At the r2SCAN+D4 level, Tl₂Cs₂Br₃Cl₃ in Fmm2 (+1.6% uniaxial strain along [010]) shows a m_e* of 0.29 m_e.
At the PBEsol level, SrKCO₃F in P6̄m2 (+3% uniaxial strain along [0001]) shows a m_e* of 0.61 m_e.
At the PBEsol level, AlGa₂P₃ in I4̄m2 (remark: doubtful) shows a m_e* of 0.35 m_e.
At the LDA level, MoSSe in P3m1 (+0.75% biaxial strain in the (0001) plane) shows a m_e* of 0.60 m_e.
According to r2SCAN, Mg2Ge2N3Cl3 in R3 has a m_e* of 0.43 m_e.
According to PBE, GaBiO₃ in P6₃/mmc has a m_e* of 0.31 m_e.
According to SCAN, B₂Te₅ in I4/m has a m_e* of 0.39 m_e.
According to rev-vdW-DF2, α-BeCl₂ has a m_e* of 0.64 m_e.
According to PBEsol, AlScO₃ in C2/m (remark: doubtful) has a m_e* of 1.38 m_e.
According to LDA, ordered Sc₀.₅In₀.₅N in Pm has a m_e* of 0.41 m_e.
According to GFN1-xTB (tight binding), α-Si₃N₄ (-2.25% biaxial strain in the (0001) plane) has a m_e* of 1.07 m_e. In experiments on Si3N4 (amorphous), the electron mass is 0.5 m_e (film, approximate value).
At the PBE level, GeHfO₄ in Cmmm shows a m_e* of 0.32 m_e.